DFT results

Q: What does DFT-r2SCAN give for a suspended (111)-oriented film, 3.07 nm in thickness, of Al$_3$Sc [#221] (slab of 13 atomic layers, ordered F adlayer (3.5 atoms/nm²) on the top surface, 300 K, transport along [10$\bar{1}$], projected onto atomic spheres)?
A: The percentage of ballistic conductance due to states more than 75% localized within 5 Å of the surface is 4 %.

Q: What does DFT-r2SCAN give for a suspended (0001)-oriented film, 3.1 nm in thickness, of Al$_3$Ir [#194] (24 atomic layers thick, Al termination on both sides, each cut 1.32 Å above the adjacent Al/Ir plane, at 300 K, current ∥ [11$\bar{2}$0], atomic-sphere projection) (remark: magnetic here, unlike the bulk, perhaps spuriously)?
A: The percentage of ballistic conductance due to states more than 75% localized within 5 Å of the surface is 12 %.